Ag$_6$BiF$_{12}$ [P$\bar{1}$], (001) face, top layer F, then Ag and F, from the bulk band edges / r2SCAN meta-GGA / electron affinity: 6.2 eV